Ti4PtAg (space group #123); BEEF-vdW; volume: 17.0 Å^3/atom